DFT results

[r2SCAN+rVV10] ScF3(100) at its fivefold site, top Sc atom (originally bonded to 5 F) carrying 3 OiPr (the surface has 3 F fewer), 1.62 nm² cell (remark: a state may be metastable; includes a rearrangement of the surface): Bader partial charge on the scandium atom = 2.16 e, summed ligand Bader charge = -1.89 e, outward displacement of the Sc atom = 1.96 Å, shortest Sc-surface bond distance, d_min = 2.12 Å, number of bonds still linking the Sc atom to the surface = 2